Within r²SCAN+U, iseite (Mn2Mo3O8) is found to have an electrons per atom (filled shells, Mn 3d) of 5.2, a band centre from the valence band top (filled shells, Mn 3d) of -2.47 eV, an electrons per atom (filled shells, Mo 4d) of 3.9, a band centre from the valence band top (filled shells, Mo 4d) of -3.72 eV, an electrons per atom (filled shells, O 2p) of 4.9 and a band centre from the valence band top (filled shells, O 2p) of -4.19 eV. AuFe in P4/mmm was studied in r2SCAN meta-GGA, where its energy of formation equals 0.1 eV per atom.